Computed values

Sr₂Zn₆Sn₃ (No. 157), neutral vacant Sn site, 33-atom cell, from the pure elements; DFT (r2SCAN) (remark: doubtful: it includes the strain energy of another functional's geometry); defect formation energy 1.1 eV
ordered Mg₀.₂Cd₀.₄Zn₀.₄Se (No. 160), neutral vacant Se site (next to 1 Cd and 3 Mg), 40-atom cell, from the pure elements; hybrid DFT (HSE06) (remark: doubtful: it includes the strain energy of another functional's geometry); defect formation energy 3.7 eV
Sc6BiO12 (R-3), neutral Sc vacancy, 38-atom cell, from the pure elements; DFT (r2SCAN); defect formation energy 12.8 eV
sodium orthotitanate (No. 2), neutral vacant Na site (site 1 of 4), 36-atom cell, from the pure elements; DFT-PBEsol; defect formation energy 3.9 eV